First-principles data

Task: estimate the r2SCAN+rVV10 result for polar orthorhombic (Pca21) ZrO2 with Ge on 6.25% of the cation sites ((111) film at +1% biaxial strain, one quasi-random Zr30Ge2O64 cell).
Answer: mean Bader net atomic charge on germanium 2.52 e, mean Bader net atomic charge on zirconium 2.69 e and mean Bader net atomic charge on oxygen -1.34 e

Task: estimate the r2SCAN+rVV10 result for tetragonal (P42/nmc) Hf0.5Zr0.5O2 with Ge on 6.25% of the cation sites (clamped to the polar phase's (001) plane at -2% biaxial strain, in its own lowest orientation, one quasi-random Hf15Zr15Ge2O64 cell).
Answer: mean Bader net atomic charge on germanium 2.50 e, mean Bader net atomic charge on hafnium 2.74 e, mean Bader net atomic charge on zirconium 2.70 e and mean Bader net atomic charge on oxygen -1.35 e